Simulation summary

crystal	symmetry	system	functional	remark	result
Zn3V5O15	P-1	-	r²SCAN+U	-	shear modulus 35 GPa; Young's modulus 94 GPa
pyrochlore Sn₂Ta₂O₇(210) slab	-	-	r²SCAN+rVV10	-	surface energy 0.52 J/m²
MgWN₂	R3m, No. 160	elements: metals	r2SCAN meta-GGA	-	energy of the cheapest swap of two unlike atoms 4.84 eV
Li₄ZnGe₂Te₃S₄	C2, No. 5	-	HSE06 hybrid DFT	-	calculated band gap 2.70 eV
Ti₁₅Sn₄WO₄₀(010) slab	P1, No. 1	-	r2SCAN meta-GGA	may be polar	surface energy 1.07 J/m²
VF₅	I4, No. 79	-	derived from HSE06, and from the study of self-trapping (r²SCAN+rVV10, with the carrier's self-interaction removed), with any spin-orbit correction	-	calculated band gap, with any spin-orbit shift, less the depth of the self-trapped electron's level 3.80 eV
Ce₁₁BiO₂₄	P2/m, No. 10	-	r2SCAN meta-GGA	-	formation energy -3.48 eV per atom
Zr₁₇N₁₈	R3̄m, No. 166	-	r2SCAN meta-GGA	the magnetic order is undecided	net magnetic moment 0.03 μB per atom